cubic Ga$_3$Ca (Pm$\bar{3}$m)
functional: PBEsol
B$_0$: 51 GPa